DFT results

Crystal & Symmetry & Theory & Remark & Formation energy referenced to the Fm-3m phases of NiSi2 and RuSi2 [meV/atom] \\
\hline
NiRuSi4 & P4/mmm & SevenNet-0 (machine-learned potential) & doubtful: the cell and its end members may not have kept one structure & -55.36 \\